Simulation summary

compound	space group	system	experiment	theory	remark	result
interstitial Ir in a-Si:H with 10 at.% H	-	average of the lowest-energy sites of the cells	-	PBEsol on r2SCAN geometries	not checked against measurements; a learned potential made the glass; an electronic state is unsure	(+/0) defect level above the top of the valence band 0.34 eV; (0/-) defect level above the top of the valence band 0.52 eV
cubic zinc monoselenide	-	Ag replacing Zn, M<sub>tot</sub> = 1 μ_B at q = 0, M<sub>tot</sub> = 0 μ_B at q = -1	ZnSe (F-43m): defect level above the valence band 430 meV (for Ag, acceptor)	HISS	this method missed its lab check	(0/-) defect level above the top of the valence band 0.45 eV; (0/-) defect level below the bottom of the conduction band 2.41 eV
rutile tin(IV) oxide	No. 136	vanadium replacing Sn, M<sub>tot</sub> = 1 μ_B at q = 0, M<sub>tot</sub> = 2 μ_B at q = -1	-	r2SCAN	one charge would lose its carrier to a band; this method missed its lab check	(0/-) defect level above the top of the valence band 2.31 eV; (0/-) defect level below the bottom of the conduction band -0.53 eV
c-indium sesquioxide	-	vacancy-Sn pair (V<sub>In</sub>–Sn<sub>In</sub>), on In bonded to 6 O at 2.18 Å on average and In bonded to 6 O at 2.19 Å on average, magnetization 1 μB per cell at charge +1 and 0 μB per cell at charge 0	-	r2SCAN	one charge is never the lowest (negative U); this method missed its lab check	(+/0) defect level above the top of the valence band 1.07 eV; (+/0) defect level below the bottom of the conduction band 0.60 eV
baddeleyite-type hafnium dioxide	-	Ta-Sn pair (Ta<sub>Hf</sub>–Sn<sub>Hf</sub>), M<sub>tot</sub> = 1 μ_B at q = 0, M<sub>tot</sub> = 0 μ_B at q = -1	-	HSE06	one charge is never the lowest (negative U)	(0/-) defect level above the top of the valence band 4.06 eV; (0/-) defect level below the bottom of the conduction band 1.66 eV
2H-aluminium nitride	-	H-Ti pair (H<sub>i</sub>–Ti<sub>Al</sub>), M<sub>tot</sub> = 0 μ_B at q = +2, M<sub>tot</sub> = 1 μ_B at q = +1, metastable state at q = +1	-	DD-r2SCAN	one charge is never the lowest (negative U); the pair isn't bound at some charges	(2+/+) defect level above the top of the valence band 3.42 eV; (2+/+) defect level below the bottom of the conduction band 3.23 eV
Ca atom inserted into amorphous Si<sub>2</sub>N<sub>2</sub>O	-	average of the lowest-energy sites of the cells	-	r2SCAN+rVV10 on r2SCAN geometries	not checked against measurements; a learned potential made the glass; the guest binds to a flaw of the glass in some cells; a charge between them is left out, as it didn't stay on the guest	(2+/0) defect level above the top of the valence band 1.41 eV
zinc-blende gallium monoarsenide	No. 216	Pd replacing Ga, most favourable atomic arrangement for each defect charge	-	DD-r2SCAN	the spin is unsure	(0/-) defect level above the top of the valence band 0.65 eV; dε(0/-1)/dP, referenced to the VBM 0 meV/GPa; pressure derivative of the (0/-1) level depth below the conduction-band minimum 114 meV/GPa
alpha-aluminium oxide	No. 167	oxygen divacancy (V<sub>O</sub>–V<sub>O</sub>), M<sub>tot</sub> = 0 μ_B at q = 0, M<sub>tot</sub> = 1 μ_B at q = -1	-	DD-r2SCAN	-	(0/-) defect level above the top of the valence band 8.25 eV; (0/-) defect level below the bottom of the conduction band 1.90 eV
nitrogen substituting for oxygen in amorphous InGaZnO<sub>4</sub> generated with a cooling rate of 270 K/ps	-	local environment of the original O: Ga–O 1.87 and 1.92 Å, In–O 2.18 Å, Zn–O 2.22 Å	-	HSE06	a learned potential made the glass; not checked against measurements, and a related check on crystals missed; one site in one model; may include the glass's own relaxation; includes a lasting rearrangement of the glass	(+/-) defect level above the top of the valence band 1.55 eV
α-antimony tritelluride	-	W in an interstitial position	-	DD-RSH-CAM	an unsure finite-size correction; a lower state may be missing; spin-orbit coupling matters here, and is left out; less sure for a partly filled d or f shell; a charge may not be stable; this method missed its lab check	(2+/0) defect level above the top of the valence band 0.07 eV; (2+/0) defect level below the bottom of the conduction band 0.21 eV
zinc-blende InP	F-43m	Pd on In's site, net spin 2 μB at charge +1 and 3 μB at charge 0	-	HISS	the same atoms are lower as another defect; the spin is unsure; this method missed its lab check	(+/0) defect level above the top of the valence band 0.08 eV; (+/0) defect level below the bottom of the conduction band 1.65 eV
MgO (magnesium monoxide)	No. 225	Sc-B pair (Sc<sub>Mg</sub>–B<sub>Mg</sub>), most favourable atomic arrangement for each defect charge	-	HSE06	not checked against measurements	(+/0) defect level above the top of the valence band 5.77 eV; dε(+1/0)/dP, referenced to the VBM 32 meV/GPa; pressure derivative of the (+1/0) level depth below the conduction-band minimum 32 meV/GPa
ordered Mg<sub>0.25</sub>Zn<sub>0.75</sub>Se	No. 215	Nb replacing Mg, ordered alloy	-	HSE06	less sure for a partly filled d or f shell; a charge may not be stable; the host's gap may be too narrow	(3+/2+) defect level above the top of the valence band 0.16 eV; (3+/2+) defect level below the bottom of the conduction band 2.48 eV
stibnite antimony(III) sulfide	No. 62	O in an interstitial position	-	HSE06	a lower state may be missing; this method missed its lab check	(4+/0) defect level above the top of the valence band 0.53 eV; (4+/0) defect level below the bottom of the conduction band 1.31 eV; (0/2-) defect level above the top of the valence band 0.80 eV; (0/2-) defect level below the bottom of the conduction band 1.04 eV
ordered Mg<sub>0.125</sub>Zn<sub>0.875</sub>Se	No. 216	H replacing Se, ordered alloy, 16e site, 3 Zn + 1 Mg neighbours at a mean 2.47 Å	-	HSE06	the host's gap may be too narrow; this method missed its lab check	(+/-) defect level above the top of the valence band 2.11 eV; (+/-) defect level below the bottom of the conduction band 0.39 eV
alpha-trisilicon tetranitride	No. 159	C replacing Si, 6c Wyckoff site, 4 N neighbors, mean distance 1.74 Å	-	HSE06	the host's gap may be too narrow	(+/0) defect level above the top of the valence band 0.30 eV; (+/0) defect level below the bottom of the conduction band 5.83 eV; (0/-) defect level above the top of the valence band 4.44 eV; (0/-) defect level below the bottom of the conduction band 1.69 eV; (-/2-) defect level above the top of the valence band 4.75 eV; (-/2-) defect level below the bottom of the conduction band 1.38 eV
ordered In<sub>0.25</sub>Al<sub>0.75</sub>As	No. 215	Sn replacing In, ordered alloy	-	r2SCAN with HSE06 band edges	this method missed its lab check	(+/0) defect level above the top of the valence band 1.97 eV; (+/0) defect level below the bottom of the conduction band 0.18 eV
Al<sub>7</sub>BN<sub>8</sub>	No. 8	Nb replacing B, ordered alloy	-	r2SCAN with HSE06 band edges	less sure for a partly filled d or f shell; the host's gap may be too narrow	(2+/+) defect level above the top of the valence band 2.60 eV; (2+/+) defect level below the bottom of the conduction band 2.49 eV; (+/0) defect level above the top of the valence band 3.23 eV; (+/0) defect level below the bottom of the conduction band 1.86 eV
alpha-quartz silicon(IV) oxide	-	N-Ga pair (N<sub>O</sub>–Ga<sub>Si</sub>), most favourable atomic arrangement for each defect charge	-	HSE06	its two charges lie on unlike sites or axes; not checked against measurements	(+/0) defect level above the top of the valence band 1.75 eV
HfZrO4	Pc	Y on Zr's site next to a vacancy of O, on the O site with 1 Hf + 2 Zr neighbours at a mean 2.11 Å, net spin 0 μB at charge +1 and 1 μB at charge 0	-	HSE06	-	(+/0) defect level above the top of the valence band 3.89 eV; (+/0) defect level below the bottom of the conduction band 1.73 eV
wurtzite gallium mononitride	-	F-Li pair (F<sub>i</sub>–Li<sub>Ga</sub>), M<sub>tot</sub> = 0 μ_B at q = -1, M<sub>tot</sub> = 1 μ_B at q = -2	-	DD-r2SCAN	-	(-/2-) defect level above the top of the valence band 2.12 eV; (-/2-) defect level below the bottom of the conduction band 1.57 eV
CaF2	Fm-3m	interstitial H, net spin 0 μB at charge +1 and 1 μB at charge 0	-	HSE06	one charge is never the lowest (negative U)	(+/0) defect level above the top of the valence band 6.38 eV; (+/0) defect level below the bottom of the conduction band 3.06 eV
zinc-blende gallium(III) antimonide	No. 216	Au replacing Ga	-	r2SCAN+rVV10 with HSE06 band edges	an unsure finite-size correction; spin-orbit coupling matters here, and is left out; less sure for a partly filled d or f shell; a charge may not be stable	(0/-) defect level above the top of the valence band 0.20 eV; (0/-) defect level below the bottom of the conduction band 0.68 eV; (-/2-) defect level above the top of the valence band 0.42 eV; (-/2-) defect level below the bottom of the conduction band 0.45 eV
ZrSiO4	I41/amd	interstitial N	-	r2SCAN with HSE06 band edges	a lower state may be missing; an unsure finite-size correction; the carriers may be the host's own; a charge may not be stable; the host's gap may be too narrow	(4+/3+) defect level above the top of the valence band 0.47 eV; (4+/3+) defect level below the bottom of the conduction band 5.98 eV
ordered In<sub>0.125</sub>Al<sub>0.875</sub>N	No. 8	B replacing In, ordered alloy	-	DD-RSH-CAM	-	(+/0) defect level above the top of the valence band 1.35 eV; (+/0) defect level below the bottom of the conduction band 3.87 eV
ordered Ga<sub>0.25</sub>Al<sub>0.75</sub>P	No. 215	Au in an interstitial position, ordered alloy	-	G₀W₀@r2SCAN + r2SCAN relaxation energies	a lower state may be missing; spin-orbit coupling matters here, and is left out; less sure for a partly filled d or f shell; a charge may not be stable; not converged with the cell's size; not checked against measurements	(+/0) defect level above the top of the valence band 1.83 eV; (0/-) defect level above the top of the valence band 1.85 eV
InAlP2	P-4m2	Cr on Al's site	-	DD-RSH-CAM	less sure for a partly filled d or f shell; this method missed its lab check	(0/-) defect level above the top of the valence band 0.66 eV; (0/-) defect level below the bottom of the conduction band 1.72 eV
AsGeSe	No. 52	Si in an interstitial position	-	DD-RSH-CAM	a lower state may be missing; the guest may have taken a host atom's site; this method missed its lab check	(0/2-) defect level above the top of the valence band 1.80 eV; (0/2-) defect level below the bottom of the conduction band 0.66 eV
cubic Y2O3	Ia-3	Zn on Y's site, on the Y site with 6 O neighbours at a mean 2.28 Å, net spin 1 μB at charge -2 and 0 μB at charge -3	-	r2SCAN	it has rearranged away from the named sites; one charge is never the lowest (negative U); this method missed its lab check	(2-/3-) defect level above the top of the valence band 4.39 eV; (2-/3-) defect level below the bottom of the conduction band 0.28 eV
Aurivillius-phase strontium bismuth tantalum oxide	No. 36	B replacing Ta	-	HSE06	the host's gap is unsure	(4+/3+) defect level above the top of the valence band 0.41 eV; (4+/3+) defect level below the bottom of the conduction band 3.34 eV; (3+/2+) defect level above the top of the valence band 0.92 eV; (3+/2+) defect level below the bottom of the conduction band 2.84 eV; (2+/+) defect level above the top of the valence band 1.25 eV; (2+/+) defect level below the bottom of the conduction band 2.51 eV
4H-SiC	P63mc	vanadium (V, which isn't a vacancy) on Si's site next to a vacancy of C, on the hexagonal site of C and the quasi-cubic site of Si, net spin 0 μB at charge -1 and 1 μB at charge -2, in a metastable form at charge -1	-	HSE06	may be a broken-symmetry spin state; a lower electronic state was found	(-/2-) defect level above the top of the valence band 2.22 eV; (-/2-) defect level below the bottom of the conduction band 0.92 eV